DFT results

crystal  space group  system  theory  remark  result
cubic GaAs  -  gallium-site osmium, overall spin moment 0 μB when the defect charge is +1, 1 μB when it is 0  DD-r2SCAN + one-dimensional multiphonon theory with HSE06 coupling  from an extrapolated curve; other routes probably dominate; such values missed their lab check badly, and real capture can be far faster  direct non-radiative multiphonon capture cross-section for electrons at 300 K, defect initially in charge state +1 1.9e-19 cm²
rutile TiO$_{2}$  -  titanium-site vanadium, overall spin moment 0 μB when the defect charge is +1, 1 μB when it is 0  HSE06 + one-dimensional multiphonon theory  depends on the cell's size; the host also self-traps holes; other routes probably dominate; depends on where the coupling is taken; such values missed their lab check badly, and real capture can be far faster  direct NMP hole capture cross section, 300 K, charge state 0 4.7e-17 cm²; direct NMP hole capture cross section, 150 K, charge state 0 4.7e-17 cm²; direct NMP hole capture cross section, 450 K, charge state 0 5.4e-17 cm²; direct multiphonon rate coefficient for hole capture at T = 300 K into the defect with initial charge q = 0 3.4e-10 cm³/s; activation energy of the hole capture cross section near 300 K for charge state 0 0.01 eV
alpha-Al$_{2}$O$_{3}$  R$\bar{3}$c  defect pair of aluminum-site hafnium and hydrogen in an interstitial position, overall spin moment 0 μB when the defect charge is +2, 1 μB when it is +1, metastable arrangement when it is +2  r2SCAN + one-dimensional multiphonon theory with HSE06 coupling  one charge is never the lowest (negative U); the pair isn't bound at some charges; one vibration describes it poorly; depends on where the coupling is taken; such values missed their lab check badly, and real capture can be far faster  direct NMP hole capture cross section, 300 K, charge state +1 7.9e-18 cm²
wurtzite AlN  P6$_{3}$mc  nitrogen-site chlorine, overall spin moment 0 μB when the defect charge is 0, 1 μB when it is -1  HISS + one-dimensional multiphonon theory with HSE06 coupling  such values missed their lab check badly, and real capture can be far faster  direct non-radiative multiphonon capture cross-section for electrons at 300 K, defect initially in charge state 0 2.8e-18 cm²
monoclinic HfO$_{2}$  P2$_{1}$/c  defect pair of hafnium-site lanthanum and copper in an interstitial position, overall spin moment 0 μB when the defect charge is +2, 1 μB when it is +1, metastable arrangement when it is +1  HSE06 + one-dimensional multiphonon theory  the host also self-traps holes; such values missed their lab check badly, and real capture can be far faster  direct NMP hole capture cross section, 300 K, charge state +1 2.2e-17 cm²; direct NMP hole capture cross section, 150 K, charge state +1 3.4e-18 cm²; direct NMP hole capture cross section, 450 K, charge state +1 4.6e-17 cm²; direct multiphonon rate coefficient for hole capture at T = 300 K into the defect with initial charge q = +1 1.4e-10 cm³/s; activation energy of the hole capture cross section near 300 K for charge state +1 0.06 eV
BN  F-43m  interstitial B, net spin 0 μB at charge +1 and 1 μB at charge 0, in a metastable form at charge +1  HSE06 + one-dimensional multiphonon theory  the carrier changes its orbital on the way; one vibration describes it poorly; from an extrapolated curve; such values missed their lab check badly, and real capture can be far faster  direct NMP hole capture cross section, 300 K, charge state 0 1.7e-19 cm²; direct NMP hole capture cross section, 150 K, charge state 0 2.2e-19 cm²; direct NMP hole capture cross section, 450 K, charge state 0 1.9e-19 cm²; direct multiphonon rate coefficient for hole capture at T = 300 K into the defect with initial charge q = 0 2e-12 cm³/s; activation energy of the hole capture cross section near 300 K for charge state 0 0.00 eV
wurtzite GaN  P6$_{3}$mc  defect pair of gallium-site manganese and a nitrogen vacancy, overall spin moment 4 μB when the defect charge is +3, 3 μB when it is +2  HISS + one-dimensional multiphonon theory with HSE06 coupling  a lower electronic state was found; the repulsion is overstated; such values missed their lab check badly, and real capture can be far faster  direct NMP hole capture cross section, 300 K, charge state +2 5.9e-19 cm²
monoclinic InGaZnO$_{4}$  P2/m  defect pair of zinc-site aluminum and interstitial oxygen, ordered cation arrangement, net magnetization 1 μB (q = 0), 0 μB (q = -1)  HSE06 + one-dimensional multiphonon theory  one charge is never the lowest (negative U); depends on where the coupling is taken; such values missed their lab check badly, and real capture can be far faster  direct non-radiative multiphonon capture cross-section for electrons at 300 K, defect initially in charge state 0 7.9e-17 cm²; direct non-radiative multiphonon capture cross-section for electrons at 150 K, defect initially in charge state 0 5.5e-17 cm²; direct non-radiative multiphonon capture cross-section for electrons at 450 K, defect initially in charge state 0 8.7e-17 cm²; nonradiative electron capture coefficient at 300 K, direct multiphonon emission, for a center initially in charge state 0 1.8e-09 cm³/s; E$_{σ}$ for electron capture near 300 K, initial charge state q = 0 0.01 eV